Calculated properties

Compound	Theory	Remark	Segregation energy from its most stable site in bulk Cu (negative if bound) [eV]
Zr diffusion along the Σ5 (210)[001] symmetric tilt grain boundary in fcc Cu	DFT-r2SCAN	this method missed its lab check	-1.50